formula; symmetry; system; method; remark; electron work function [eV]
BiSbSeTe2; -; substitutional Br impurity at the Te site (BrTe) (next to 3 Bi) in a sheet, Br doping level: 12.5%; HSE12s; doubtful; 4.22
CuTiGe; #62; (010) face, 7.6 Å thick; r2SCAN meta-GGA; -; 4.37
TaNiGe; #62; (001) face, 3.6 Å thick; HSE06 hybrid DFT; -; 4.13
Ti3IrRh2; #123; (101) face, 8.4 Å thick; r2SCAN+D3(BJ); -; 3.64
TaFe2Pt; I-4m2; (100) surface, 5.6 Å film; HSE06 hybrid DFT; -; 4.55
MnFe3; #123; (110) face, 7.8 Å thick; DFT (PBEsol); -; 4.96
AuNiBi2; #164; (10-10) face, 3.8 Å thick; r2SCAN meta-GGA; doubtful; 4.24
ScPd; #63; (110) face, 9.4 Å thick; HSEsol; -; 2.76
Sb4Te3; R-3m; (11-20) surface, 10.8 Å film; DFT (PBEsol); -; 4.47
Sc4ZrAg; #123; (110) face, 9.0 Å thick; r2SCAN meta-GGA; -; 3.03
BaPtZn; #187; (11-20) face, 8.8 Å thick; r2SCAN+SOC; -; 2.77
SnTiNb2S8; -; neutral Nb-site vacancy (VNb) (site 1 of 2) in a sheet, 36 atoms per supercell; r2SCAN meta-GGA; doubtful; 5.81